Computed values

* monoclinic hafnium oxide, W_Hf-Ca_Hf associate, spin-1/2 center with charge +1 and roughly C1 symmetry: DD-PBE0 on HSE06 geometries (remark: this charge is never the stable one) net spin on all the Ca atoms 0.00 electrons, net spin on all the Hf atoms -0.03 electrons, net spin on all the O atoms 1.03 electrons, net spin on all the W atoms 0.00 electrons
* beta-gallium oxide (space group C2/m, no. 12), Fe_Ga-Ca_Ga associate, net charge -1, electron spin 5/2, host Ga sites with 6 bonds to O averaging 2.00 Å and 6 averaging 2.00 Å, symmetry close to C1: HSE net spin on all the Ca atoms 0.00 electrons, net spin on all the Fe atoms 4.29 electrons, net spin on all the Ga atoms 0.04 electrons, net spin on all the O atoms 0.67 electrons
* wurtzite gallium nitride (space group P63mc, no. 186), H_i-Ca_Ga associate, spin-1/2 center with charge +1 and roughly C1 symmetry: HSE net spin on all the Ca atoms 0.04 electrons, net spin on all the Ga atoms -0.02 electrons, net spin on all the H atoms 0.00 electrons, net spin on all the N atoms 0.98 electrons